compound  system  theory  remark  result
As dangling bond on an As–As pair whose other back-bonds go to two Ga, near the Al2O3/As-terminated GaAs(001) interface  1.2 Å into the GaAs from interface 1, the upper As-terminated (001) face of GaAs against Al2O3, total charge 0, reaction: As• + H2O → As-OH + H  RPBE  one path at one site in one model; the released atom ends up bonded, not free; not checked against measurements  forward barrier height 0.82 eV; energy of the transition state relative to the final state 0.93 eV; reaction energy (negative = exothermic) -0.11 eV
near-interface Ga-O bond in amorphous SiO2/β-Ga2O3(-201)  0.0 Å into the β-Ga2O3 from interface 1, total charge 0, reaction: Ga-O + H2O → Ga-OH + H-O  RPBE  one path at one site in one model; the bonds that change differ from those named; not checked against measurements  forward barrier height 0.73 eV; energy of the transition state relative to the final state 0.92 eV; reaction energy (negative = exothermic) -0.18 eV
Si dangling bond (Si₂Ge back-bonds) near the interface of SiO2 with Si0.75Ge0.25(110) strained to the Si lattice  0.8 Å into the Si0.75Ge0.25 from interface 2, total charge +1, reaction: Si-H + H in a bond of the channel → bare Si + H2  r²SCAN  one path at one site in one model; the reactants have a lower arrangement; the same calculation in HSE06 missed its lab check  forward barrier height 0.64 eV; reaction energy (negative = exothermic) 0.03 eV
regular Hf-O bond near the interface of HfO2 on GaN(0001)  1.4 Å into the amorphous HfO2 from interface 1, the Ga face, (0001), of GaN against HfO2, total charge 0, reaction: among the atoms of Hf-O + H2, a step that breaks H-H and forms O-H, Hf-H and Hf-H  HISS  one path at one site in one model; a more direct path may be much lower; not checked against measurements  forward barrier height 1.02 eV; energy of the transition state relative to the final state 1.09 eV
Si dangling bond with one back bond each to Ge, O and Si near the SiO2/Si0.5Ge0.5(001) interface (Si0.5Ge0.5 strained to Si)  0.7 Å into the Si0.5Ge0.5 from interface 2, total charge -1, reaction: Si-H → H in one of that atom's back bonds  HISS  one path at one site in one model; a carrier stays in the bands, so the reacting atoms have another charge; the same calculation in HSE06 missed its lab check  forward barrier height 2.16 eV; energy of the transition state relative to the final state 0.12 eV; reaction energy (negative = exothermic) 2.04 eV
GeO2/Ge(001) interface with a nearby oxygen vacancy  1.9 Å into the amorphous GeO2 from interface 1, total charge 0, reaction: Ge-Ge + HF → Ge-F + H-Ge  HISS  one path at one site in one model; not checked against measurements  forward barrier height 2.04 eV
near-interface Si dangling bond with two O and one Si back-bonds at SiO2 on Si(001) (model 2)  0.9 Å into the amorphous SiO2 from interface 1, total charge 0, reaction: Si-Cl + H2O → Si-OH + HCl  HISS  one path at one site in one model; not checked against measurements  forward barrier height 1.53 eV; energy of the transition state relative to the final state 1.77 eV; reaction energy (negative = exothermic) -0.24 eV
C₃≡Si• defect near the nitrided SiO2/4H-SiC interface on the (0001) and (000-1) faces  0.7 Å into the 4H-SiC from interface 1, the Si face, (0001), of 4H-SiC against nitrided SiO2, total charge 0, reaction: Si-F + H2O → Si-OH + HF  HISS  one path at one site in one model; an end point may not be fully relaxed; the path dips below its start; not checked against measurements  forward barrier height 1.26 eV; reaction energy (negative = exothermic) -0.32 eV
threefold-coordinated Si atom bonded to two Si and one O, close to the interface of Al2O3/SiO2 on Si(001)  0.5 Å into the Si from interface 1, the upper (001) face of Si against SiO2, total charge 0, reaction: Si• + H2 → Si-H + H  r²SCAN  one path at one site in one model; the released atom ends up bonded, not free; the same calculation in HSE06 missed its lab check  forward barrier height 0.83 eV; energy of the transition state relative to the final state 0.77 eV; reaction energy (negative = exothermic) 0.06 eV
near-interface Ga dangling bond backed by three N, Si3N4 on the polar faces of GaN  0.6 Å into the GaN from interface 1, the Ga face, (0001), of GaN against Si3N4, total charge 0, reaction: Ga• + HF → Ga-F + H  RPBE  one path at one site in one model; the released atom ends up bonded, not free; an end point may not be fully relaxed; more than one step, with one saddle converged; not checked against measurements  forward barrier height 0.00 eV
Ge dangling bond with two Ge and one Si back-bond near the SiO2/Si0.25Ge0.75(001) interface, the Si0.25Ge0.75 relaxed  0.5 Å into the Si0.25Ge0.75 from interface 2, total charge 0, reaction: Ge• + NH3 → Ge-NH2 + H  HSE  one path at one site in one model; the bonds that change differ from those named; the released atom ends up bonded, not free; an end point may not be fully relaxed; the reactants have a lower arrangement; not checked against measurements  forward barrier height 1.09 eV; reaction energy (negative = exothermic) 0.63 eV
a Ga dangling bond (backed by two As and one O) near the interface of Al2O3 on cation-terminated In0.5Ga0.5As(001)  0.5 Å into the In0.5Ga0.5As from interface 1, the upper cation-terminated (001) face of In0.5Ga0.5As against Al2O3, total charge 0, reaction: Ga-H + H′2 → Ga-H′ + HH′  r2SCAN+rVV10  one path at one site in one model; not checked against measurements  forward barrier height 1.36 eV; energy of the transition state relative to the final state 1.33 eV; reaction energy (negative = exothermic) 0.02 eV
O vacancy near the interface of SiO2 on the polar faces of GaN  1.1 Å into the amorphous SiO2 from interface 2, the N face, (000-1), of GaN against SiO2, total charge +1, reaction: Si-H-Si → Si-Si + H on a nearby anion  r²SCAN  one path at one site in one model; not checked against measurements  forward barrier height 1.92 eV; energy of the transition state relative to the final state 2.06 eV; reaction energy (negative = exothermic) -0.14 eV
Si dangling-bond defect of the Si_2O≡Si type near the interface of HfSiO4 on Si(001)  0.7 Å into the Si from interface 1, the upper (001) face of Si against HfSiO4, total charge 0, reaction: Si-H → H in one of that atom's back bonds  RPBE  one path at one site in one model; the same calculation in HSE06 missed its lab check  forward barrier height 1.85 eV
a Si dangling bond (backed by two Si and one Ge) near the interface of HfO2/SiO2 on Si0.5Ge0.5(001) strained to Si  0.6 Å into the Si0.5Ge0.5 from interface 4, the lower (001) face of Si0.5Ge0.5 against SiO2, total charge +1, reaction: Si-H + H on an anion → bare Si + H2  HSE  one path at one site in one model; the reactants have a lower arrangement; this method missed its lab check  forward barrier height 1.21 eV; reaction energy (negative = exothermic) 0.86 eV
a regular Hf-O bond near the interface of monoclinic HfO2(001) on amorphous SiO2  0.1 Å into the monoclinic HfO2 from interface 2, total charge 0, reaction: among the atoms of Hf-O + H2, a step that breaks Si-O and H-H and forms Si-H, Si-O and O-H  r2SCAN+rVV10  one path at one site in one model; a more direct path may be much lower; not checked against measurements  forward barrier height 2.19 eV; energy of the transition state relative to the final state 0.79 eV
silicon dangling bond back-bonded to three silicon atoms near the interface of HfO2 with Si(001)  0.7 Å into the Si from interface 2, the lower (001) face of Si against HfO2, total charge 0, reaction: Si-Cl + H2O → Si-OH + HCl  HISS  one path at one site in one model; an end point may not be fully relaxed; not checked against measurements  forward barrier height 1.01 eV
oxygen vacancy (V_O) close to the interface between amorphous HfO2 and amorphous InGaZnO4  5.6 Å into the amorphous HfO2 from interface 2, total charge +2, reaction: H in the O vacancy + H on a nearby anion → the vacancy + H2  HSE  one path at one site in one model; the H2 is bound to the site; only one step of a longer route, starting from an intermediate; not checked against measurements  forward barrier height 0.21 eV
germanium dangling bond back-bonded to three germanium atoms near the interface of HfO2 with Ge(001)  0.7 Å into the Ge from interface 2, the lower (001) face of Ge against HfO2, total charge 0, reaction: Ge-H → bare Ge + H on a nearby anion  RPBE  one path at one site in one model; not checked against measurements  forward barrier height 0.36 eV; energy of the transition state relative to the final state 1.09 eV; reaction energy (negative = exothermic) -0.73 eV
an N dangling bond (backed by two Al and one Ga) near the interface of SiO2 on the polar faces of Al0.25Ga0.75N  0.8 Å into the Al0.25Ga0.75N from interface 2, the N face, (000-1), of Al0.25Ga0.75N against SiO2, total charge 0, reaction: N-H → bare N + H on a nearby anion  RPBE  one path at one site in one model; no saddle lies above both ends; not checked against measurements  forward barrier height 1.03 eV
dangling orbital on indium coordinated by two P and one O in the vicinity of the interface that Al2O3 forms with the In-terminated (001) surface of InP  0.4 Å into the InP from interface 2, the lower cation-terminated (001) face of InP against Al2O3, total charge 0, reaction: In-H + H2O → In-OH + H2  r2SCAN+rVV10  one path at one site in one model; an end point may not be fully relaxed; the path dips below its start; not checked against measurements  forward barrier height 0.81 eV; reaction energy (negative = exothermic) -0.43 eV
an N dangling bond (backed by two Si) near the interface of Si3N4 on the polar faces of Al0.25Ga0.75N  4.8 Å into the amorphous Si3N4 from interface 2, the N face, (000-1), of Al0.25Ga0.75N against Si3N4, total charge 0, reaction: N-H + H′2 → N-H′ + HH′  RPBE  one path at one site in one model; more than one step, with one saddle converged; HSE06 and r2SCAN have different tops; not checked against measurements  forward barrier height 1.58 eV; energy of the transition state relative to the final state 1.58 eV
Al2O3/Si(001) interface with a nearby oxygen vacancy  2.8 Å into the amorphous Al2O3 from interface 1, the upper (001) face of Si against Al2O3, total charge +1, reaction: H in the O vacancy → the vacancy + H on a nearby anion  r²SCAN  one path at one site in one model; not checked against measurements  forward barrier height 3.32 eV; energy of the transition state relative to the final state 0.75 eV; reaction energy (negative = exothermic) 2.57 eV
Si2=N• dangling bond near the Si3N4/Si(001) interface  3.0 Å into the amorphous Si3N4 from interface 1, total charge 0, reaction: N-H → bare N + H on a nearby anion  r²SCAN  one path at one site in one model; not checked against measurements  forward barrier height 1.95 eV; energy of the transition state relative to the final state 1.12 eV; reaction energy (negative = exothermic) 0.83 eV